Crystal  Space group  System  Functional  Remark  Result  experiment
Ge5S2Se2Te  R3m  (11-20) surface, 7.8 Å film  DFT-HSE06  -  computed energy band gap 1.4 eV  -
RuCu4Al10  I4/mmm  Ge substituting for Al (site 1 of 3), 1 in 20  vdW-DF2  -  electronic DOS in a window of about ±0.4 eV centered on the Fermi energy 0.366 states/eV per atom  -
ZnAu8Hf2  C2/m  neutral Zn interstitial (Zn_i), 33-atom cell, μi = μi(pure element)  r2SCAN+SOC  doubtful: it includes the strain energy of another functional's geometry  formation energy E_f 0.4 eV  -
GaAl3Sb2As2  Cmm2  -  AM05  doubtful: it includes the strain energy of another functional's geometry  formation energy referenced to the P-43m phases of Al3GaSb4 and Al3GaAs4 32.80 meV per atom  -
Y2ScIn3Se6  C2/m  (010) surface, 18.0 Å film  HISS  doubtful: it includes the strain energy of another functional's geometry  surface formation energy 0.7 J m⁻²  -
Li2B4O7 (lithium tetraborate)  I41cd  As substitutional on O (As_O) (site 3 of 4), on 1 of 28 sublattice sites  DSH  doubtful  computed max. energy gap near EF 4.590 eV  undoped Li2B4O7 (I41cd): optical gap = 7.3 eV (absorption edge)
LiAlO2 (lithium aluminate)  I41/amd  Zn substitutional on Al (Zn_Al), on 1 of 10 sublattice sites  mBJ  -  net spin magnetization integrated over the cell 1 μ_B; maximum local spin moment 0.260 μ_B  -
RhZrGe (010)  Pnma  4.0 Å slab  DFT-r2SCAN  -  ⟨dNN⟩ 2.538 Å; geometric slab thickness excluding atomic radii 2.767 Å; minimum atomic pair distance r_min 2.498 Å  -
CdO (cadmium oxide)  Pm-3n  -  TASK  -  lowest photon energy hν with α ≥ 10 μm⁻¹ 3.042 eV; reflectance R at λ = 589 nm 9.460 %; n(589 nm) 1.812; extinction coefficient κ (λ = 589 nm) 0.314; n(193 nm) 1.616; extinction coefficient κ (λ = 193 nm) 0.300  CdO (phase not stated): refractive index = 2.49 (298 K, lithium line)
SnGe8C  R3m  -  PET-MAD-S 1.6 (machine-learned potential)  without LO-TO splitting  maximum zone-center phonon frequency (no LO-TO splitting) 631 1/cm  -
InRu3Y4  P4/mmm  Ge substitutional on In (Ge_In), on 1 of 4 sublattice sites  DFT-PBEsol  -  substitution energy E_sub -0.6 eV  -
InGa3Se4  Pmm2  neutral In vacancy, 32-atom cell, from the pure elements  DFT (LDA)  doubtful: it includes the strain energy of another functional's geometry  formation energy E_f 2.3 eV  -
Al8PAs5Sb2  Pm  neutral Sb vacancy (V_Sb) (site 2 of 2), supercell size: 64 atoms  DFT-PBEsol  -  net spin magnetization integrated over the cell 1 μ_B; maximum local spin moment 0.161 μ_B  -
CaV2O6 (calcium metavanadate)  C2/m  Se substitutional on O (Se_O) (site 1 of 3), on 1 of 36 sublattice sites  DD-r2SCANH  -  computed max. energy gap near EF 3.791 eV; computed HOMO-LUMO gap 3.791 eV  -
PdRb2O2 (010)  Immm  12.3 Å slab  DFT (LDA)  doubtful: it includes the strain energy of another functional's geometry  surface formation energy 0.8 J m⁻²  -
rock-salt yttrium phosphide  Fm-3m  S substitutional on P (S_P), on 1 of 16 sublattice sites  DFT-HSE06  -  electronic DOS in a window of about ±0.4 eV centered on the Fermi energy 0.095 states/eV per atom  -
AgP2VS6  -  Sb substituting for P in a sheet, 1 in 4  DFT-HSE06  not the ground state; doubtful  valence band maximum below the vacuum level 6.9 eV  -
AlNi6Mo  P4/mmm  neutral antisite Mo on the Al sublattice (Mo_Al), supercell size: 32 atoms  DFT-HSE06  -  electronic DOS in a window of about ±0.4 eV centered on the Fermi energy 0.732 states/eV per atom  -
AlZr6Mg  P4/mmm  Ga substitutional on Al (Ga_Al), on 1 of 4 sublattice sites  r2SCAN+SOC  -  electronic DOS in a window of about ±0.4 eV centered on the Fermi energy 0.885 states/eV per atom  -
GaInSb2  Pm  neutral In vacancy (V_In) (site 3 of 3), supercell size: 24 atoms  DFT-PBEsol  -  computed HOMO-LUMO gap 0.000 eV  -
CuBaAs  P63/mmc  neutral Cu interstitial (Cu_i), supercell size: 24 atoms  DFT-HSE06  -  electronic DOS in a window of about ±0.4 eV centered on the Fermi energy 0.212 states/eV per atom  -
Ni4PdPt  F-43m  neutral H at an interstitial site (H_i), 24-atom cell, μi = μi(pure element)  DFT-PBEsol  -  formation energy E_f 0.1 eV  -
Sn2NaKCl6  R3  neutral Cl vacancy (V_Cl) (site 1 of 2), supercell size: 30 atoms  DFT-r2SCAN  -  net spin magnetization integrated over the cell 1 μ_B; maximum local spin moment 0.265 μ_B  -
CaBa5  P-62m  -  HSE12s  -  electronic DOS in a window of about ±0.2 eV centered on the Fermi energy 1.306 states/eV per atom  -
NiPdGe2  P21/m  -  DFT-r2SCAN  -  electronic DOS in a window of about ±0.4 eV centered on the Fermi energy 0.317 states/eV per atom  -
GaAlBAs3  Imm2  -  DFT-HSE06  -  computed energy band gap 1.4 eV  -
ZnY6Se5  C2/m  neutral Y vacancy (V_Y) (site 1 of 2), 36-atom cell, μi = μi(pure element)  MACE-MPA-0 (machine-learned potential)  -  formation energy E_f 1.7 eV  -
1T-silicon ditelluride  -  I substitutional on Te (I_Te), on 1 of 36 sublattice sites  rVV10  doubtful  electronic DOS in a window of about ±0.4 eV centered on the Fermi energy 0.500 states/eV per atom  -
Pu2O2S (plutonium(III) oxysulfide)  P-3m1  -  DFT-HSE06  -  computed max. energy gap near EF 0.253 eV; computed HOMO-LUMO gap 0.253 eV; maximum local spin moment 4.302 μ_B  -
BaSi2  P4332  In substituting for Si, 1 in 16  DFT-r2SCAN  doubtful  substitution energy E_sub 0.1 eV  -
Ti2NAs  P63/mmc  Bi substituting for Ti, 1 in 16  r2SCAN+rVV10+SOC  -  electronic DOS in a window of about ±0.4 eV centered on the Fermi energy 0.406 states/eV per atom  -
CaPt2O4  P42/mmc  neutral N interstitial, 28-atom cell, from the pure elements  DFT-r2SCAN  -  formation energy E_f 2.2 eV  -